rVV10 predicts that H4SnP2F2 (space group #12) (-3% equibiaxial strain in (001), other strain components zero) (remark: without LO-TO splitting) has a highest zone-center phonon frequency of 2418 cm-1.